Calculated properties

tetragonal Ba2NbTiO6 [No. 123] (+2% biaxial strain in the (110) plane) was studied in DFT-LDA, where its electronic DOS in a window of about ±0.2 eV centered on the Fermi energy equals 0.196 states/eV per atom, its E_strain equals 11.72 meV per atom and its half-trace of the in-plane stress tensor (compression negative) equals 7.052 GPa.
monoclinic Nb4CN3 [No. 6] (-1.5% biaxial strain in the (100) plane, other dimensions held) was studied in DFT-LDA, where its electronic DOS in a window of about ±0.2 eV centered on the Fermi energy equals 0.436 states/eV per atom.
Hf2ZrNbN4 [P-6m2] was studied in DFT (PBEsol), where its electronic DOS in a window of about ±0.2 eV centered on the Fermi energy equals 0.382 states/eV per atom.
Within DFT (PBEsol), tetragonal perovskite monostrontium ruthenate [No. 140] (+1.6% biaxial strain in the (001) plane, other dimensions held) is found to have an electronic DOS in a window of about ±0.2 eV centered on the Fermi energy of 0.547 states/eV per atom, a spin polarisation near the Fermi level of -22.36 %, a maximum atom-resolved spin moment of 0.890 μB, an E_strain of 7.238 meV per atom and a half-trace of the in-plane stress tensor (compression negative) of 6.106 GPa. In the lab, unstrained SrRuO3 (perovskite, Pnma) shows an ordered moment of 1.4 μB (for Ru, neutron diffraction).
face-centered cubic gold (at 2 GPa) was studied in TPSS, where its electronic DOS in a window of about ±0.2 eV centered on the Fermi energy equals 0.280 states/eV per atom, its average band velocity magnitude at EF equals 13.58 10⁵ m/s, its ħω_p (directional average) equals 8.957 eV and its direction-averaged ρλ equals 8.441 10⁻¹⁶ Ω m². In the lab, Au (Fm-3m) at ambient pressure shows a plasma energy of 9.01 eV (unscreened Drude value).
Within DFT (PBEsol), half-Heusler ErNiSb (-2.25% biaxial strain in the (001) plane) (remark: doubtful) is found to have an electronic DOS in a window of about ±0.2 eV centered on the Fermi energy of 1.533 states/eV per atom and a spin polarisation near the Fermi level of -82.97 %.
monoclinic Sn2PbSi [No. 11] (on the lattice of Sn2GeSi) was studied in DFT (PBEsol), where its electronic DOS in a window of about ±0.2 eV centered on the Fermi energy equals 0.469 states/eV per atom.
Within DFT (PBE), tetragonal Sb2CoNiO6 [No. 99] is found to have an electronic DOS in a window of about ±0.2 eV centered on the Fermi energy of 0.463 states/eV per atom, a spin polarisation near the Fermi level of -13.47 % and a maximum atom-resolved spin moment of 0.837 μB.